Computed values

## GeHfO₃ (#99)
r2SCAN results
remark: doubtful: two programs disagree under PBEsol
volume: 13.6 Å³ per atom

## dibarium trisilicate (#4), -0.75% biaxial strain parallel to (001)
r2SCAN results
remark: without LO-TO splitting
highest zone-center phonon frequency: 1165 cm⁻¹

## NiZrO₃ (#148)
MACE-MPA-0 (machine-learned potential) results
lowest optical phonon at the zone centre (negative if imaginary): 153.7 cm⁻¹

## V₂Cu (#69)
MACE-MPA-0 (machine-learned potential) results
lowest optical phonon at the zone centre (negative if imaginary): 104.7 cm⁻¹